monoclinic GaAlO₃ [P2₁, no. 4], uniaxial strain ε = +0.75% along [100] | GGA-PBEsol | largest O–ligand distance in the first coordination shell: 1.899 Å | mean transverse normal strain: -0.159 %
orthorhombic AlGa₂P₃ [Imm2, no. 44] | GGA-PBE | cell volume per atom: 21.0 Å^3/atom
m-HfO₂ | HSE06@PBE | calculated band gap E_g: 5.89 eV; vs experiment: band gap = 5.8 eV (monoclinic)
orthorhombic ZrTiMo₂Si₄ [Pmm2, no. 25] | PET-OMat-S (machine-learned potential) | cell volume per atom: 15.7 Å^3/atom
trigonal Al₃N₂Sb [P3m1, no. 156] | GGA-PBE | E_f: -0.74 eV per atom
orthorhombic ordered Zr₀.₅Ti₀.₅O₂ [Cmmm, no. 65], [100], [001] shear strain component = +2.25% | GGA-PBE | average nearest-neighbour interatomic distance: 2.003 Å | minimum first-shell distance around O: 1.976 Å | largest O–ligand distance in the first coordination shell: 2.129 Å
β-Si₃N₄ [P6₃/m, no. 176], biaxially strained by +2.4% in the (0001) plane, cell otherwise fixed | GGA-PBEsol | calculated band gap E_g: 4.10 eV; vs experiment: unstrained Si3N4 (amorphous): band gap = 5.0 eV (stoichiometric)
Mo5B6 [Cmmm] | GGA-PBEsol | density of states within about 0.4 eV of the Fermi energy: 0.398 states/eV per atom | Voigt–Reuss–Hill shear modulus: 204.3 GPa | isotropic Young's modulus in the Voigt–Reuss–Hill (VRH) scheme: 507.6 GPa | polycrystalline Poisson's ratio ν (Hill average): 0.242 | polycrystalline P-wave velocity: 8.429 km s⁻¹ | isotropic aggregate V_S: 4.917 km s⁻¹